formula, system, theory, remark, result
Cr3Ga/c-BN (110) metal-semiconductor junction, -, r2SCAN meta-GGA, -, interface energy 4.08 J m-2
"cubic BeTe (100)/tetragonal ZnSiAs2 (100), lattice match 4", -, r2SCAN+rVV10, not checked against measurements, valence band lineup (film measured from the substrate) 0.26 eV; conduction band lineup (film measured from the substrate) 0.97 eV
substitutional Sc on the Ti site at the Ti3SiC2(0001)/4H-SiC(0001) interface, 3.05×10¹⁴ atoms/cm², HSE06 hybrid DFT, an idealized interface; the same calculation in r2SCAN failed its lab check on Si and Ge, impurity segregation energy (interface minus bulk Ti3SiC2) 0.10 eV; change in n-type Schottky barrier height (doped − undoped) 0.13 eV
P42/mnm MgF2(110) on F-43m InP(110), -, r2SCAN+rVV10, -, work of separation per unit area 0.31 J m-2; minimum distance across the interface d_min 2.37 Å; interface dipole Δ 0.00 eV